Calculated properties

GdTi15C16 (Im-3m) | HSEsol | average DOS within approximately ±0.4 eV of the Fermi level: 0.120 states/eV per atom | spin polarization near the Fermi level: 1.47 % | maximum local spin moment: 6.880 μ_B